First-principles data

At the HSE06 level, MgPt3 in Pm-3m shows a computed band gap of 0.00 eV.
At the vdW-DF-cx level, a (001)-cut slab of CuPd3Ba3 (thickness ≈ 15 Å, indices referred to the ordered cell, Pt substituted for the outermost Pd) shows a computed band gap of 0.00 eV.
According to PBEsol, Ba2Pt4GeSb3 in P-4m2 has a computed band gap of 0.00 eV.
At the rev-vdW-DF2 level, H3SBr in R3m, No. 160 shows a computed band gap of 4.30 eV.
According to HSE06, the (11-20) surface of HfAgZn in P-6m2 (4.5 Å film) has a computed band gap of 0.00 eV.
According to BLYP, a (100) slab of AuY2Si2 in P4/mbm, No. 127 (slab thickness = 6.8 Å) has a computed band gap of 0.00 eV.
At the LDA level, a (10-10) slab of ordered InP0.25As0.75 in R-3m, No. 166 (slab thickness = 3.4 Å) shows a computed band gap of 0.00 eV.
At the HSE12 level, a (100) slab of CuNa2CsS2 in I4/mmm, No. 139 (slab thickness = 4.9 Å) shows a computed band gap of 2.75 eV.
According to HSE06, a (110) slab of InZnLaCa in F-43m, No. 216 (slab thickness = 8.0 Å) has a computed band gap of 0.00 eV.
According to HSE06, AlCs6Sb3 in P21/m, No. 11 has a computed band gap of 1.10 eV.
At the HSE06+D3(BJ) level, an isolated sheet of ordered Zr0.75Ti0.25Se0.5Te1.5 in P2/m, No. 10 (1-layer slab) shows a computed band gap of 0.00 eV.
At the HSE06 level, the (110) surface of Ti5AuIn4 in P4/mmm (8.3 Å film) shows a computed band gap of 0.00 eV.
At the HSE06 level, ordered Hf0.25Ti0.75MoN in I4mm, No. 107 shows a computed band gap of 0.00 eV.
At the HSE06 level, a (10-10) slab of Rh3La2Ge in P63/mmc, No. 194 (slab thickness = 4.9 Å) shows a computed band gap of 0.00 eV.
At the HSE06 level, the (001) surface of Sc4BBi2 in I4/mmm (22.4 Å film) shows a computed band gap of 0.00 eV.
According to rev-vdW-DF2, a (110) slab of Ga2Au8Sb in C2/m, No. 12 (slab thickness = 3.7 Å) has a computed band gap of 0.00 eV.
At the HSE06 level, a (110) slab of Ga2Pt4Ca3 in C2/m, No. 12 (slab thickness = 7.8 Å) shows a computed band gap of 0.00 eV.
According to HSE06, the (11-20) surface of CdHgSSe in P3m1 (4.2 Å film) has a computed band gap of 2.63 eV.
At the HISS level, CdI2 in R-3m, No. 166 shows a computed band gap of 3.67 eV. Experiment gives CdI2 (phase not stated) a band gap of 3.48 eV.
According to HSE06, the (001) surface of NaO4I in C2/c (11.7 Å film) has a computed band gap of 4.04 eV.
According to PBEsol+DMFT, ZnCo2Si in Fm-3m, No. 225 has a computed band gap of 0.00 eV.
At the sX-LDA level, a (010) slab of AlGa3BAs5 in Cm, No. 8 (slab thickness = 3.9 Å) shows a computed band gap of 2.01 eV.
According to LDA, SnMn3 in P63/mmc, No. 194 has a computed band gap of 0.00 eV.
At the HISS+SOC level, a (100) slab of V2ZrCaO8 in I-4m2, No. 119 (slab thickness = 7.0 Å) shows a computed band gap of 5.13 eV.
At the B3LYP level, ZnK4P2 in R-3m, No. 166 shows a computed band gap of 2.12 eV.
At the HSE12s level, TaAuAl in P4/nmm shows a computed band gap of 0.00 eV.
At the evGW0@r2SCAN level, ordered Li4Sn0.5Ge0.5O4 in Amm2, No. 38 shows a computed band gap of 6.24 eV.
According to r2SCAN+D3(BJ), an isolated sheet of Ti2SbTe2 in R-3m, No. 166 (1-layer slab) has a computed band gap of 0.00 eV.
At the vdW-DF-cx level, Mo2WTaC4 in P3m1, No. 156 shows a computed band gap of 0.00 eV.
At the MS0 level, Ni5Ta in P-1, No. 2 shows a computed band gap of 0.00 eV.
According to HSE06, a (110) slab of ZnLaCa in I4mm, No. 107 (slab thickness = 10.2 Å) has a computed band gap of 0.00 eV.
According to HISS, RuMnCaSi2 in I-4m2, No. 119 has a computed band gap of 0.00 eV.